Calculated properties

The band of the bend of OH bonded to two Hf (the highest in wavenumber of 3 such; one mode per cell) at the reacting site after the step O-H* + Si2Cl6 → O-Si(SiCl3)Cl2* + HCl (SiCl3 = trichlorosilyl) on hydroxylated monoclinic HfO2(-111), with 2.3 terminal OH and 2.3 bridging OH per nm² (1.3 nm² cell) was studied in r²SCAN+rVV10 (remark: not checked against measurements; the product may have lower forms), where its absolute IR intensity A per cell (E-field perpendicular to the surface) equals 2.9 km/mol. Within r²SCAN molecular dynamics, the recoil ejection of S from the surface of monolayer of MoS2, then modified (added O: 5.7 per nm²) (kick along the outward normal to the S atom, which has 2 S-Mo and 1 S-S bonds to the surface and lies 4.55 Å below the highest atom, 1.40 nm² cell at 0 K, one trajectory after a recoil of 6.802 eV) is found to have a kinetic energy of S along the surface normal at t = 8.56 fs of 5.64 eV, a kinetic energy of S along the surface normal at t = 18.58 fs of 3.82 eV, a kinetic energy of S along the surface normal at t = 28.56 fs of 2.74 eV, a kinetic energy of S along the surface normal at t = 42.61 fs of 2.00 eV, a kinetic energy of S along the surface normal at t = 58.8 fs of 1.42 eV and a kinetic energy of S along the surface normal at t = 76.29 fs of 1.12 eV. NbC in Fm-3m (in shear on (110) along [1-10], other stresses relaxed) was studied in DFT-r2SCAN (remark: this method missed its lab check; in r2SCAN an instability sets in before the peak), where its ideal shear strength (first maximum of the true stress) equals 36.0 GPa and its ratio of ideal shear strength to shear modulus equals 0.131. Within r²SCAN+rVV10, Ge(100)-(2×1):H (one H on each dimer atom) with 6.3 H per nm² replaced by F (periodic surface cell, 1.28 nm² in area) (remark: from a provisional projection) is found to have an average ICOHP of the F-Ge bonds for added F coordinated to 1 Ge of -7.13 eV and a ⟨ICOBI⟩(F–Ge), added F, CN_Ge = 1 of 0.70. The reaction Sn-O + HCl → Sn-Cl + H-O of one molecule with one Sn-O bond in SnO2 glass (for one 2.05 Å Sn–O bond chosen for its low-energy transition state, attacked Sn coordinated by 5 O, leaving O by 3 Sn, Sn–O–Sn angles 106° and 126° to that bond) was studied in rev-vdW-DF2 on r²SCAN+rVV10 geometries (remark: the same calculation in r2SCAN+rVV10 missed its lab check on reaction energies; a learned potential made the glass; other bonds change too; the search is unsure in glasses with a metal; the molecule falls apart with no barrier; the attacked bond doesn't fully break), where its reaction energy relative to the gas-phase molecule and the pristine glass (negative = exothermic) equals 0.66 eV. the aqueous-phase conversion of [Ta(C2O4)2(OH)2(H2O)]⁻ to [Ta(C2O4)3(H2O)2]⁻ by C2H2O4 with release of H2O (ligand, in any protonation state: oxalate) was studied in LC-ωPBE-D3(BJ)/SMD//B3LYP-D4 with no outer waters (remark: not checked against measurements, and ωB97M-V/SMD's mean absolute error on binding constants is 9.3 log units), where its logarithm of the equilibrium constant (log_10 K) at 25 °C equals 0.1. Within r²SCAN+rVV10, a C atom (bonded to 3 H and Al) of intact adsorbed AlMe2Cl on bare m-ZrO2(-111) surface (adsorbate coverage of 0.75 per nm²) is found to have a d(C–H) of 1.09 Å, a d(C–Al) of 1.94 Å and a height h above the top non-H atom of the adsorbate-free slab of 3.0 Å. A Si atom (bonded to H and 3 Cl, and to Al of the surface) of intact adsorbed SiHCl3 on adsorbate-free Al (111) facet (adsorbate coverage of 0.91 per nm²) was studied in r²SCAN+rVV10 (remark: partly dissociated, with a bond stretched by over 18%; at best metastable, as a reacted form is lower), where its d(Si–H) equals 1.48 Å, its shortest Si–Cl bond length equals 2.07 Å, its maximum bond distance r_max(Si–Cl) equals 2.50 Å, its Si–Al bond length to the surface equals 2.51 Å and its height h above the top non-H atom of the adsorbate-free slab equals 2.6 Å. Pd_{Al} in cubic ScAl in Pm-3m, No. 221 (rich limits from the elemental reference phases or the onset of spontaneous vacancy formation, neglecting secondary compound phases) was studied in DFT-r2SCAN (remark: not checked against measurements), where its dissolution energy of Pd from bulk Pd (Sc-rich) equals -1.61 eV and its dissolution energy of Pd from bulk Pd (Al-rich) equals -0.63 eV. The reaction Al* + 3 F* + 2 H2(g) → Al vacancy + AlH2F(g) + 2 HF(g) at a top Al atom (originally bonded to 6 F) on α-AlF3(01-12), six-coordinated site (periodic surface cell, 1.92 nm² in area) was studied in r²SCAN+rVV10 (remark: this method missed its lab check on which materials etch), where its total reaction energy per atom removed equals 9.23 eV. Within HISS, a Ge dangling bond bonded to two Si atoms and one Ge atom near the interface between SiO2 and fully relaxed Si0.5Ge0.5(001) (1.4 Å into the Si0.5Ge0.5 from interface 1, total charge 0, reaction: Ge-Cl + H2O → Ge-OH + HCl) (remark: one path at one site in one model; not checked against measurements) is found to have a reaction energy (negative = exothermic) of 0.80 eV. Within DFT-HSE06, the Al_{C}–Mg_{C} pair in diamond (carbon) (charge +1, spin 1, about C3v symmetry, nucleus: C with 4 C at 1.53 to 1.55 Å, 2.38 Å from the atom with the most spin, mean of 3 alike) is found to have a ¹³C hyperfine tensor eigenvalue with the smallest absolute value of 8.97 MHz, a middle principal component of the carbon-13 HFC tensor (ordered by magnitude) of 9.11 MHz, an A(¹³C) principal value (largest in magnitude) of 15.6 MHz and a core spin-polarisation contribution to the ¹³C Fermi contact term of -2.11 MHz. Within DD-RSH-CAM, Bi_{Te} in trigonal tellurium (remark: this method missed its lab check) is found to have a highest stable charge state of 0.00 e and a lowest value of q among the stable charge states of -1 e. Within RPBE ΔSCF on r²SCAN+rVV10 geometries, an F atom (bonded to W, and to Co of the surface; F-W 1.99 Å, F-surface Co 2.09 Å; one of 2 alike) of intact adsorbed WF6 on adsorbate-free Co (0001) facet (adsorbate coverage of 1.19 per nm²) (remark: its lab check passed, but had no case like this; partly dissociated, with a bond stretched by over 18%) is found to have an EB(F 1s) (EF = 0, calibrated to one experimental line) of 684.00 eV. One impact of a neutral 15 eV Ar atom on initially clean Cu(111) carrying 9.1 Cl per square nanometre (incident along the normal, aimed at a point 0.1 Å from the highest atom, which is Cl, on a line that passes 0.11 Å from Cl 1.6 Å above the top and 1.10 Å from Cu 0.4 Å below the top, slab at 0 K, depths below the host's highest atom, negative above it) was studied in r²SCAN molecular dynamics (remark: one trajectory, not a mean), where its kinetic energy (KE) of the bombarding particle after 1.3 fs equals 15.01 eV, its kinetic energy (KE) of the bombarding particle after 8.9 fs equals 14.90 eV, its kinetic energy (KE) of the bombarding particle after 16.7 fs equals 13.95 eV, its kinetic energy (KE) of the bombarding particle after 25.1 fs equals 8.37 eV, its kinetic energy (KE) of the bombarding particle after 29.5 fs equals 4.10 eV and its kinetic energy (KE) of the bombarding particle after 58.3 fs equals 0.49 eV. The reaction Hf-O + NH3 → Hf-NH2 + H-O of one molecule with one Hf-O bond in amorphous HfAl2O5 (at one 1.95 Å bond picked for a low transition state, with the attacked Hf bonded to 6 O, and the leaving O to 1 Al and 1 Hf at an angle of 161° to the bond) was studied in PBE0-D3(BJ) on r²SCAN+rVV10 geometries (remark: barely checked against measurements; a learned potential made the glass; other bonds change too; probably about 0.2 eV too low, to judge by coupled cluster on molecules; the search is unsure in glasses with a metal; next to no barrier is left with zero-point energy; the attacked bond doesn't fully break), where its reaction barrier measured from the molecule's most stable state beside the bond equals 0.05 eV. Li on Al's site in GaAl3P4 in P-43m (an ordered alloy) was studied in DFT-HSE06, where its nearest-neighbour Li–Ga distance, charge state +4 equals 2.45 Å, its lithium displacement from the lattice site in the +4 charge state equals 2.41 Å, its nearest-neighbour Li–P distance, charge state 0 equals 2.36 Å, its lithium displacement from the lattice site in the 0 charge state equals 0.02 Å, its nearest-neighbour Li–P distance, charge state -2 equals 2.38 Å and its lithium displacement from the lattice site in the -2 charge state equals 0.00 Å. Within transition-state theory on r²SCAN+rVV10, the reaction SbH* → Sb* + H* (decomposition of an adsorbed fragment; the group's H moves to a surface Ge atom that is bonded to its site) bridging neighbouring atoms of two dimers in one row (Si and Si) on otherwise clean Si0.5Ge0.5(001)-(2×1) coherently strained to Si (−2.0% strain) (slab model with a 2.36 nm² lateral cell) (remark: this method missed its lab check on barriers; one random arrangement of the alloy; the reference surface relaxed to a lower form) is found to have a log10 k (k in s⁻¹) at 400 °C of 8.6, a log10 k (k in s⁻¹) at 600 °C of 9.5, a log10 k (k in s⁻¹) at 800 °C of 10.1 and a log10 k (k in s⁻¹) at 1000 °C of 10.5. Within ωB97M-V//ωB97X-D3(BJ), the gas-phase dissociation IrCp(vtms)⁻ (rearranged) → Ir(vtms) + Cp⁻ (vtms: vinyltrimethylsilane) (remark: not checked against measurements) is found to have a fragmentation energy at 0 K of 3.37 eV. Within r²SCAN+rVV10, trigonal hafnium disulphide (HfS2) in P-3m1, No. 164 (1T polytype, uniaxial tension along [0001], all other stress components relaxed) is found to have a volumetric strain at a tensile strain of 12.5% of 12.2 % and a volumetric strain at a tensile strain of 15% of 14.7 %. β-Si3N4(0001) with 6.0 NH2 and 6.0 NH per nm², after adsorbing 5.3 HF per nm² (1.50 nm² cell) was studied in r²SCAN+rVV10, where its pre-modification mean Bader charge of surface N that becomes bonded to 2 added H equals -1.57 e and its q_N from Bader analysis, averaged over surface N with 2 bonded added H, after modification equals -1.16 e. The reaction Ge-Ge + H2 → Ge-H + H-Ge of one molecule with one Ge-Ge bond in amorphous GeSe (at one 2.55 Å bond picked as typical, with the attacked Ge bonded to 2 Se and 2 Ge, and the leaving Ge to 3 Se and 1 Ge at angles of 105°, 115° and 132° to the bond) was studied in transition-state theory on r²SCAN+rVV10 (remark: not checked against measurements; a learned potential made the glass; other bonds change too; may be several orders of magnitude too high; a higher saddle may lie on the way; no tunnelling or back reaction), where its base-10 logarithm of the unimolecular rate constant in s⁻¹ for reaction of the pre-reactive complex at 25 °C equals -5.3. Within DFT-HSE06, the C_{As}–V_{As} pair in gallium(III) arsenide (GaAs) (charge -1, spin 1/2, about C1 symmetry, nucleus: As with 4 Ga at 2.44 to 2.49 Å, 2.49 Å from the atom with the most spin) (remark: this charge is never the stable one; the isotropic part lacks core polarization; in a test radical the isotropic part was over 25% off the all-electron value) is found to have a Fermi contact hyperfine constant of ⁷⁵As of 121 MHz and a ⁷⁵As anisotropic hyperfine constant b (A∥ = a + 2b) of 16.0 MHz. An O atom (bonded to 4 Zn; 2.83 Å from the defect) at interstitial H (charge -1; as H on metal; nearest metals Zn at 1.6 Å, Zn at 1.8 Å, Zn at 3.0 Å, Zn at 3.0 Å and Zn at 3.2 Å) in a-GaZnO (Ga:Zn = 1:5) was studied in DFT-r2SCAN (remark: such values missed their lab check; a learned potential made the glass; usually not the lowest form at this charge), where its C_Q (e²qQ/h) of ¹⁷O equals -2.10 MHz and its electric field gradient asymmetry parameter equals 0.76.